compound  space group  functional  energy of formation [eV/atom]
FePd3Pt2  P21/m  r2SCAN meta-GGA  -0.16